Relaxed structures from a DFT study of B on Si's site next to a vacancy of C in SiC (P63mc); 4H polytype

They can include metastable forms, forms that only their symmetry keeps from distorting, and reference structures, such as a clean host or a free molecule. Many lattices were held, and may come from another functional. Learned potentials proposed many of the starting structures, and made any amorphous part.

A supercell with the defect (1 B, 47 C and 47 Si atoms, net moment 1 μB), relaxed in r2SCAN:
95
Lattice="9.2337 5.3311 0 -9.2337 5.3311 0 0 5.3311 10.0772" pbc="T T T"
Si -4.615 2.669 0.007
Si -1.541 2.667 0.007
Si 1.58 2.658 0.002
Si -6.168 5.33 0.002
Si 0.013 5.331 0.002
Si 3.145 5.328 0.012
Si 9.169 5.328 0.011
Si -4.486 7.955 0.024
Si -1.672 7.957 0.025
Si 1.494 7.99 0.001
B 6.157 5.752 0.153
C 6.156 5.365 1.753
C -1.533 2.679 1.893
C 1.549 2.673 1.89
C -6.156 5.341 1.892
C -3.077 5.337 1.893
C 0 5.341 1.892
C 3.077 5.336 1.893
C -4.603 8.004 1.906
C -1.549 8.003 1.907
C 1.53 8.004 1.889
C 4.611 8.011 1.892
C 0.001 10.667 1.892
Si 0.007 1.782 2.516
Si 1.541 4.449 2.524
Si -4.618 4.452 2.524
Si -1.536 4.452 2.524
Si 4.634 4.466 2.485
Si -6.15 7.118 2.525
Si -3.076 7.111 2.544
Si -0.003 7.117 2.526
Si 3.072 7.113 2.515
Si 6.157 7.121 2.503
Si -1.554 9.797 2.484
Si 1.539 9.78 2.524
C -1.537 4.443 4.416
C 1.535 4.444 4.421
C -6.153 7.111 4.423
C -3.076 7.105 4.427
C 0.001 7.109 4.424
C 3.073 7.105 4.404
C 6.157 7.101 4.395
C -4.606 9.777 4.395
C -1.546 9.777 4.395
C 1.545 9.775 4.421
C 4.618 9.774 4.416
C 0.007 12.437 4.406
Si -3.077 5.327 5.041
Si 3.081 5.33 5.03
Si -7.697 7.998 5.044
Si -4.613 7.999 5.042
Si -1.54 7.999 5.042
Si 1.543 7.997 5.044
Si 4.615 7.992 5.018
Si 7.697 7.992 5.02
Si -3.077 10.661 5.03
Si -0.001 10.661 5.031
Si -0.006 5.335 5.053
Si 3.086 10.667 5.053
C -4.614 7.991 6.939
C -1.542 7.991 6.939
C 1.549 7.994 6.936
C 4.608 7.975 6.898
C -6.159 10.654 6.922
C -3.078 10.658 6.918
C 0.004 10.653 6.923
C 6.156 10.656 6.92
C -1.53 13.306 6.902
C 1.529 13.325 6.935
C -0.018 5.334 6.951
C 3.097 10.665 6.951
Si 6.153 8.866 7.494
Si -4.618 11.541 7.547
Si -1.538 11.541 7.548
Si -1.577 6.212 7.596
Si 1.533 6.214 7.562
Si -6.162 8.879 7.557
Si -3.078 8.888 7.559
Si 0.004 8.878 7.557
Si 3.1 8.881 7.563
Si 1.545 11.546 7.561
Si 4.654 11.543 7.597
Si -0.024 14.212 7.562
C -4.608 11.532 9.442
C -1.546 11.532 9.442
C -1.67 6.18 9.516
C 1.513 6.209 9.458
C -6.176 8.877 9.455
C -3.078 8.886 9.456
C 0.02 8.871 9.455
C 3.178 8.878 9.459
C 1.566 11.54 9.457
C 4.749 11.513 9.517
C -0.099 14.211 9.455
Si -3.077 10.647 10.076

A supercell with the defect (1 B, 47 C and 47 Si atoms, net moment 1 μB), relaxed in HSE06:
95
Lattice="9.2337 5.3311 0 -9.2337 5.3311 0 0 5.3311 10.0772" pbc="T T T"
Si -4.615 2.669 0.006
Si -1.541 2.667 0.007
Si 1.582 2.658 0.001
Si -6.168 5.33 0.001
Si 0.013 5.33 0.001
Si 3.146 5.328 0.012
Si 9.168 5.328 0.011
Si -4.481 7.955 0.026
Si -1.675 7.956 0.027
Si 1.492 7.99 0
B 6.157 5.754 0.154
C 6.156 5.365 1.751
C -1.533 2.679 1.893
C 1.55 2.673 1.89
C -6.156 5.341 1.892
C -3.077 5.337 1.893
C 0 5.341 1.892
C 3.077 5.336 1.893
C -4.603 8.004 1.907
C -1.549 8.002 1.909
C 1.53 8.004 1.889
C 4.611 8.011 1.892
C 0.001 10.667 1.893
Si 0.008 1.782 2.515
Si 1.541 4.449 2.524
Si -4.618 4.452 2.523
Si -1.535 4.452 2.524
Si 4.635 4.466 2.484
Si -6.149 7.118 2.525
Si -3.076 7.111 2.544
Si -0.003 7.117 2.527
Si 3.072 7.113 2.514
Si 6.157 7.121 2.502
Si -1.554 9.797 2.484
Si 1.539 9.78 2.524
C -1.537 4.443 4.416
C 1.535 4.444 4.421
C -6.153 7.11 4.424
C -3.076 7.105 4.427
C 0.001 7.109 4.425
C 3.073 7.105 4.403
C 6.157 7.1 4.395
C -4.606 9.777 4.395
C -1.547 9.777 4.395
C 1.546 9.775 4.422
C 4.617 9.774 4.415
C 0.008 12.437 4.405
Si -3.077 5.327 5.04
Si 3.081 5.33 5.029
Si -7.697 7.998 5.044
Si -4.613 7.999 5.042
Si -1.54 7.998 5.042
Si 1.543 7.997 5.044
Si 4.615 7.991 5.016
Si 7.697 7.992 5.018
Si -3.077 10.661 5.03
Si -0.001 10.661 5.03
Si -0.006 5.335 5.053
Si 3.086 10.667 5.053
C -4.615 7.991 6.939
C -1.542 7.991 6.939
C 1.549 7.994 6.937
C 4.607 7.974 6.897
C -6.159 10.654 6.922
C -3.078 10.658 6.918
C 0.004 10.653 6.923
C 6.156 10.656 6.918
C -1.53 13.306 6.901
C 1.529 13.326 6.936
C -0.019 5.334 6.952
C 3.097 10.665 6.952
Si 6.153 8.865 7.485
Si -4.618 11.541 7.547
Si -1.539 11.541 7.548
Si -1.577 6.212 7.597
Si 1.533 6.214 7.562
Si -6.162 8.879 7.557
Si -3.079 8.888 7.559
Si 0.004 8.878 7.558
Si 3.101 8.881 7.563
Si 1.544 11.546 7.561
Si 4.654 11.544 7.598
Si -0.025 14.212 7.562
C -4.608 11.533 9.442
C -1.546 11.533 9.442
C -1.672 6.179 9.517
C 1.512 6.209 9.458
C -6.177 8.877 9.455
C -3.078 8.886 9.456
C 0.021 8.871 9.455
C 3.183 8.877 9.46
C 1.566 11.54 9.457
C 4.751 11.512 9.518
C -0.104 14.21 9.456
Si -3.077 10.648 10.075

A supercell with the defect (1 B, 47 C and 47 Si atoms, net moment 1 μB), relaxed in PBEsol:
95
Lattice="9.2337 5.3311 0 -9.2337 5.3311 0 0 5.3311 10.0772" pbc="T T T"
Si -1.542 2.664 0.007
Si 1.581 2.659 0.002
Si -6.167 5.332 0.002
Si -3.077 5.318 0
Si 0.011 5.333 0.001
Si 3.144 5.331 0.012
Si 9.17 5.331 0.011
Si -4.491 7.964 0.018
Si -1.668 7.967 0.016
Si 1.493 7.992 0
Si 4.62 7.997 0.007
B 6.157 5.748 0.155
C 6.156 5.363 1.747
C -1.533 2.678 1.893
C 1.549 2.674 1.889
C -6.154 5.342 1.892
C -3.077 5.337 1.893
C -0.001 5.342 1.891
C 3.076 5.337 1.894
C -4.602 8.007 1.901
C -1.55 8.006 1.901
C 1.531 8.006 1.888
C 4.611 8.01 1.893
C 0.002 10.667 1.893
Si 0.008 1.783 2.516
Si -4.618 4.451 2.525
Si -1.536 4.451 2.525
Si 1.54 4.45 2.524
Si 4.636 4.468 2.485
Si -6.148 7.12 2.523
Si -3.076 7.111 2.542
Si -0.004 7.119 2.524
Si 3.072 7.114 2.515
Si 6.157 7.118 2.502
Si -1.556 9.799 2.484
Si 1.54 9.781 2.525
C -1.537 4.442 4.417
C 1.535 4.444 4.421
C -6.153 7.11 4.421
C -3.076 7.103 4.428
C 0 7.109 4.422
C 3.073 7.104 4.404
C 6.157 7.099 4.395
C -4.606 9.776 4.393
C -1.547 9.776 4.393
C 1.546 9.774 4.421
C 4.617 9.773 4.417
C 0.007 12.437 4.406
Si -3.077 5.323 5.045
Si 3.081 5.329 5.029
Si -7.697 7.997 5.043
Si -4.613 7.998 5.042
Si -1.54 7.998 5.042
Si 1.543 7.997 5.044
Si 4.617 7.992 5.019
Si 7.696 7.992 5.021
Si -3.077 10.66 5.031
Si -0.001 10.66 5.03
Si -0.006 5.336 5.053
Si 3.086 10.667 5.054
C -4.614 7.988 6.939
C -1.542 7.988 6.939
C 1.549 7.993 6.936
C 4.608 7.974 6.902
C 6.156 10.648 6.927
C -6.159 10.652 6.922
C -3.078 10.657 6.918
C 0.004 10.651 6.923
C -1.53 13.305 6.905
C 1.529 13.324 6.935
C -0.019 5.335 6.951
C 3.097 10.665 6.952
Si 6.154 8.859 7.505
Si -4.619 11.539 7.547
Si -1.538 11.539 7.547
Si -1.577 6.211 7.6
Si 1.534 6.214 7.561
Si -6.161 8.878 7.556
Si -3.079 8.886 7.559
Si 0.003 8.876 7.557
Si 3.098 8.881 7.562
Si 1.543 11.545 7.56
Si 4.654 11.542 7.601
Si -0.022 14.213 7.56
C -4.607 11.536 9.441
C -1.548 11.538 9.441
C -1.677 6.172 9.518
C 1.513 6.21 9.457
C -6.175 8.877 9.455
C -3.079 8.886 9.456
C 0.019 8.871 9.455
C 3.177 8.88 9.459
C 1.566 11.541 9.457
C 4.755 11.505 9.519
C -0.098 14.213 9.453

A supercell with the defect (1 B, 47 C and 47 Si atoms, net moment 1 μB), relaxed in RPBE:
95
Lattice="9.2337 5.3311 0 -9.2337 5.3311 0 0 5.3311 10.0772" pbc="T T T"
Si -1.541 2.664 0.007
Si 1.585 2.66 0.001
Si -6.166 5.333 0.001
Si 0.011 5.333 0.001
Si 3.144 5.33 0.011
Si 9.17 5.33 0.01
Si -4.471 7.965 0.015
Si -1.687 7.969 0.015
Si 1.489 7.992 -0.001
Si 4.619 7.997 0.006
B 6.157 5.748 0.154
C 6.156 5.36 1.746
C -1.533 2.678 1.893
C 1.55 2.675 1.889
C -6.154 5.342 1.892
C -3.077 5.337 1.893
C -0.001 5.342 1.891
C 3.076 5.337 1.894
C -4.601 8.007 1.901
C -1.551 8.006 1.902
C 1.53 8.006 1.888
C 4.611 8.01 1.892
C 0.002 10.668 1.893
Si 0.008 1.783 2.516
Si -4.618 4.452 2.524
Si -1.536 4.451 2.525
Si 1.54 4.45 2.524
Si 4.636 4.467 2.485
Si -6.148 7.12 2.522
Si -3.076 7.111 2.542
Si -0.005 7.119 2.523
Si 3.072 7.114 2.515
Si 6.157 7.118 2.501
Si -1.555 9.798 2.484
Si 1.54 9.782 2.524
C -1.537 4.442 4.417
C 1.535 4.444 4.421
C -6.153 7.111 4.421
C -3.076 7.102 4.429
C 0 7.11 4.422
C 3.074 7.105 4.405
C 6.157 7.099 4.394
C -4.606 9.776 4.393
C -1.547 9.776 4.393
C 1.546 9.775 4.421
C 4.617 9.773 4.417
C 0.007 12.438 4.406
Si -3.077 5.323 5.046
Si 3.081 5.33 5.029
Si -7.697 7.998 5.043
Si -4.613 7.998 5.042
Si -1.54 7.998 5.042
Si 1.543 7.998 5.044
Si 4.617 7.992 5.019
Si 7.695 7.992 5.021
Si -3.077 10.66 5.03
Si -0.002 10.661 5.03
Si -0.006 5.336 5.053
Si 3.086 10.667 5.053
C -4.615 7.989 6.94
C -1.542 7.988 6.94
C 1.55 7.994 6.937
C 4.609 7.974 6.902
C 6.155 10.648 6.928
C -6.159 10.652 6.922
C -3.078 10.657 6.917
C 0.003 10.652 6.923
C -1.532 13.306 6.906
C 1.528 13.325 6.936
C -0.019 5.335 6.951
C 3.097 10.665 6.952
Si 6.153 8.86 7.514
Si -4.619 11.539 7.547
Si -1.539 11.54 7.548
Si -1.577 6.211 7.6
Si 1.534 6.214 7.561
Si -6.162 8.878 7.557
Si -3.079 8.886 7.56
Si 0.004 8.876 7.558
Si 3.1 8.882 7.563
Si 1.543 11.545 7.56
Si 4.653 11.542 7.601
Si -0.023 14.213 7.562
C -4.606 11.536 9.441
C -1.548 11.538 9.441
C -1.675 6.172 9.517
C 1.513 6.209 9.457
C -6.177 8.877 9.455
C -3.078 8.885 9.456
C 0.021 8.871 9.455
C 3.184 8.879 9.459
C 1.566 11.541 9.457
C 4.754 11.505 9.518
C -0.105 14.212 9.455
Si -3.077 10.649 10.076
